monoclinic As2STeSe in P2/m; r2SCAN+rVV10 (remark: doubtful); hole mass (harmonic mean over directions) 0.378 m_e
zircon VLuO4, at 6 GPa; HSE06+BSE (remark: doubtful); binding energy of the lowest direct exciton 0.932 eV; refractive index at 589 nm with excitons 2.217
monoclinic Mg6TeS5 in Cm; DD-PBE0; computed band gap 4.24 eV
orthorhombic In2Pt4CdMgBa2 in C222; PBEsol; mean distance from Cd to its 4 nearest neighbours 2.790 Å
rhombohedral BSiPN4 in R3, +1.5% biaxial strain in the (10-10) plane; PBEsol; energy relative to the unstrained cell 7.375 meV/atom; mean in-plane stress, positive in tension 6.573 GPa
L10 CuAu, -1.6% uniaxial strain along [001]; PBEsol; lowest optical phonon at the zone centre (negative if imaginary) 148.8 cm⁻¹
orthorhombic NiCoLaCa in Amm2; r2SCAN; density of states within about 0.2 eV of the Fermi level 0.637 states/eV per atom; mean Fermi velocity 2.376 10⁵ m/s
rhombohedral Al4InNAs4 in R3m, on the lattice of InGa4NAs4; LAK; computed band gap 0.38 eV